Calculated properties

- In2Ga2AsSb3 [P3m1], (11-20) surface plane, 8.8 Å thin film: LDA VBM depth below vacuum 4.96 eV
- PdGeSe4 [P2/m], sheet, 1 layer: HSE12s VBM depth below vacuum 6.18 eV
- Ba2TlPCl2 [P-6m2], (11-20) surface, 4.4 Å film: r2SCAN VBM depth below vacuum 2.98 eV
- BaVSn2F8 [P-1], (010) surface, 11.0 Å film: r2SCAN VBM depth below vacuum 3.19 eV
- Ga5P3As2 [Cm], (010) surface, 7.8 Å film: BEEF-vdW VBM depth below vacuum 5.48 eV
- ZnSe [P42/mnm], (001) surface, 12.0 Å film: PBEsol VBM depth below vacuum 5.72 eV [measured: ZnSe (phase not stated): ionisation energy 6.82 eV (photothreshold)]
- ZnBi2O4 (zinc bismuth oxide) [C2/m], (010) surface plane, 5.1 Å thin film: HSE12s+SOC VBM depth below vacuum 5.89 eV
- In3As2Sb [Cmc21], (010) surface plane, 11.4 Å thin film: HSE06 VBM depth below vacuum 5.10 eV
- KTlCl4 (potassium thallium chloride) [I41/a], (001) surface plane, 11.3 Å thin film: r2SCAN VBM depth below vacuum 8.03 eV
- Pb2SeTe [P2/m], (110) surface, 7.7 Å film: PBEsol VBM depth below vacuum 4.92 eV
- Ti2GeO6 [P42/mnm], (001) surface plane, 17.6 Å thin film: LDA VBM depth below vacuum 6.26 eV
- SnZnS2 (tin zinc sulfide), Cu_Zn defect in a sheet, on 1 of 8 sublattice sites: AM05 (remark: doubtful) VBM depth below vacuum 5.61 eV
- CaP4 (calcium phosphide) [P21/c], (010) surface plane, 10.3 Å thin film: HISS VBM depth below vacuum 5.07 eV
- Mg2CdHgTe4 (magnesium cadmium mercury telluride) [P3m1], (11-20) surface plane, 9.2 Å thin film: SOGGA VBM depth below vacuum 5.40 eV
- ordered Ba0.5Ca0.5O [Pnma], (010) surface plane, 5.5 Å thin film: PBEsol VBM depth below vacuum 2.60 eV
- CsLiCdO2 (cesium lithium cadmium oxide) [P-1], (010) surface plane, 5.6 Å thin film: HSE06 VBM depth below vacuum 4.29 eV
- BiVO4 (bismuth vanadium oxide) [C2], (100) surface plane, 12.6 Å thin film: TASK VBM depth below vacuum 8.03 eV
- FrLiHgSe2 [I-4m2], (100) surface, 4.4 Å film: HSE06 VBM depth below vacuum 5.33 eV
- Ba2Zn2O2SeTe [P3m1], (11-20) surface plane, 6.3 Å thin film: HSE06 VBM depth below vacuum 4.89 eV
- CeTi2O6 (cerium titanium oxide) [P-31m], (11-20) surface plane, 5.1 Å thin film: r²SCAN+rVV10 VBM depth below vacuum 7.15 eV
- Li3CuCl4 (lithium copper chloride) [R3m], (11-20) surface plane, 3.8 Å thin film: HISS VBM depth below vacuum 7.67 eV
- HfTi2Se6 (hafnium titanium selenide) [P-31m], atomically thin sheet, 1L: HSEsol (remark: doubtful: this k-mesh is coarse for a metal) VBM depth below vacuum 5.66 eV
- Mg2Cd2HgTe5 (magnesium cadmium mercury telluride) [Imm2], (100) surface plane, 4.6 Å thin film: HSE06 VBM depth below vacuum 6.03 eV
- LuCuSi [P63/mmc], (11-20) surface, 4.1 Å film: N12 VBM depth below vacuum 3.83 eV
- BiSF [P63mc], (11-20) surface plane, 4.0 Å thin film: r2SCAN VBM depth below vacuum 5.96 eV
- Al2O3 (aluminum oxide) [C2/c], (010) surface plane, 11.5 Å thin film: LDA VBM depth below vacuum 7.22 eV
- ordered Cd0.2Zn0.8S [Imm2], (100) surface plane, 7.7 Å thin film: r²SCAN+D3(BJ) VBM depth below vacuum 6.30 eV
- YAsS4 [P-1], atomically thin sheet, 2-layer stack: rev-vdW-DF2 VBM depth below vacuum 6.63 eV
- rhombohedral KO3I [R3m], (11-20) surface plane, 9.2 Å thin film: HSE06@PBE VBM depth below vacuum 6.94 eV
- B5PAs3Sb [R3m], (11-20) surface plane, 6.8 Å thin film: HSE06 VBM depth below vacuum 5.64 eV
- Zr4SnSe10 [C2/m], sheet, 1 layer: rVV10 VBM depth below vacuum 5.84 eV
- TlInF3 (thallium indium fluoride) [C2/m], (110) surface plane, 8.4 Å thin film: r²SCAN+SOC VBM depth below vacuum 6.24 eV